DFT results

a Mg<sub>5</sub>Pt<sub>11</sub>Ge<sub>2</sub>(001) slab (space group P4/mmm) (different surface termination) was studied in r2SCAN meta-GGA, where its surface energy per unit area equals 1.40 J/m2.
Within r2SCAN meta-GGA, a FeRh<sub>2</sub>Zn(110) slab (space group P4/mmm) is found to have a surface energy per unit area of 2.12 J/m2.
The (10-11) surface of Sc6InGa (space group P-6m2) was studied in r2SCAN meta-GGA, where its surface energy per unit area equals 1.38 J/m2.
Within r2SCAN meta-GGA, the (001) surface of PrErS3 (space group P21/m) is found to have a surface energy per unit area of 0.70 J/m2.
Within r2SCAN meta-GGA, a Cu<sub>2</sub>AsO<sub>4</sub>(103) slab (space group I4<sub>1</sub>/amd) is found to have a surface energy per unit area of 0.50 J/m2.
Within r2SCAN meta-GGA, a Mg<sub>2</sub>HfB<sub>3</sub>(0001) slab (space group P-3m1) is found to have a surface energy per unit area of 0.72 J/m2.
Within r2SCAN meta-GGA, an orthorhombic zinc tin nitride(110) slab (space group Pna2<sub>1</sub>) is found to have a surface energy per unit area of 1.56 J/m2.
a Cd<sub>5</sub>OS<sub>4</sub>(100) slab (space group I-4m2) was studied in r2SCAN meta-GGA, where its surface energy per unit area equals 0.48 J/m2.
Within r2SCAN+rVV10, a Pt<sub>2</sub>BP<sub>7</sub>F<sub>24</sub>(11-20) slab (space group R3m) is found to have a surface energy per unit area of 0.10 J/m2.
a Ca<sub>3</sub>Si<sub>2</sub>Te<sub>6</sub>(0001) slab (space group P-31c) was studied in r2SCAN meta-GGA (remark: may be polar), where its surface energy per unit area equals 0.65 J/m2.
Within r2SCAN+rVV10, a Ge<sub>34</sub>Sb<sub>5</sub>(001) slab (space group P-1) is found to have a surface energy per unit area of 0.52 J/m2.
Within r2SCAN meta-GGA, a Ta<sub>3</sub>CdP<sub>2</sub>S<sub>2</sub>(0001) slab (space group P6<sub>3</sub>/mmc) is found to have a surface energy per unit area of 0.25 J/m2.
a TaW(111) slab (space group Cmmm) was studied in r2SCAN meta-GGA, where its surface energy per unit area equals 3.02 J/m2.
Within r2SCAN meta-GGA, the (11-21) surface of LaPd5 (space group P6/mmm) is found to have a surface energy per unit area of 1.40 J/m2.
a La<sub>3</sub>Mg<sub>3</sub>Ni<sub>2</sub>Cu(11-20) slab (space group P-62m) (alternative termination, non-spin-polarized) was studied in r2SCAN meta-GGA, where its surface energy per unit area equals 0.97 J/m2.
an In<sub>2</sub>Ga<sub>3</sub>AlAs<sub>6</sub>(110) slab (space group P1) was studied in r2SCAN+rVV10, where its surface energy per unit area equals 0.71 J/m2.
Within r2SCAN meta-GGA, the (010) surface of LiCaYMoO6 (space group Pc) is found to have a surface energy per unit area of 0.85 J/m2.
a Ta<sub>7</sub>WGe<sub>16</sub>(011) slab (space group P222) was studied in r2SCAN meta-GGA, where its surface energy per unit area equals 1.26 J/m2.
Within r2SCAN meta-GGA, a La<sub>4</sub>ON<sub>3</sub>(100) slab (space group Pm-3m) is found to have a surface energy per unit area of 0.69 J/m2.
Within r2SCAN meta-GGA, a Mg<sub>11</sub>BeSi<sub>12</sub>SbAs<sub>23</sub>(12-2) slab (space group P1) is found to have a surface energy per unit area of 0.72 J/m2.
The (001) surface of Ag47BiS24 (space group Amm2) (another cut) was studied in r2SCAN meta-GGA, where its surface energy per unit area equals 0.28 J/m2.
Within r2SCAN meta-GGA, a KWO<sub>3</sub>(210) slab (space group Pm-3m) is found to have a surface energy per unit area of 1.34 J/m2.
The (001) surface of TaNbAuN (space group Cmcm) was studied in r2SCAN meta-GGA, where its surface energy per unit area equals 1.98 J/m2.
Within r2SCAN meta-GGA, a TiPt<sub>2</sub>Zn(111) slab (space group I4/mmm) is found to have a surface energy per unit area of 2.09 J/m2.
a Sb<sub>8</sub>Te(01-11) slab (space group P-3m1) was studied in r2SCAN+D4, where its surface energy per unit area equals 0.39 J/m2.
a FeCoAs(111) slab (space group F-43m) was studied in r2SCAN meta-GGA, where its surface energy per unit area equals 1.56 J/m2.
the GaWO₆H₃ (11-20) surface (space group P6₃) was studied in r2SCAN+rVV10, where its surface energy per unit area equals 0.75 J/m2.
Within r2SCAN meta-GGA, a Ta<sub>3</sub>Ru<sub>8</sub>Al<sub>5</sub>(100) slab (space group P4/mmm) is found to have a surface energy per unit area of 2.77 J/m2.
The (10-12) surface of Nb3GaSi5 (space group P3121) was studied in r2SCAN meta-GGA, where its surface energy per unit area equals 2.26 J/m2.
Within r2SCAN meta-GGA, a MgAl<sub>2</sub>GeP<sub>4</sub>(120) slab (space group Pmn2<sub>1</sub>) is found to have a surface energy per unit area of 0.85 J/m2.
Within r2SCAN meta-GGA, the (221) surface of ScNi3 (space group Cmcm) is found to have a surface energy per unit area of 2.16 J/m2.
Within r2SCAN+rVV10, the (01-13) surface of Li2CdTe2 (space group P3m1) is found to have a surface energy per unit area of 0.35 J/m2.